Simulation summary

We ran r2SCAN+rVV10 on the etch step (*O)3Si(OH) + H2O(g) → (*O)2Si(OH)2 + *OH (H2O breaking the Si-O back bond, with a neighbouring group of the surface as the proton's relay) on single-silanol-terminated (101) surface of α-cristobalite SiO2 with a hydroxyl density of 4.9 nm⁻² (simulation cell of 1.63 nm²) and found that its lower bound on the transition state's imaginary frequency is 561 cm-1.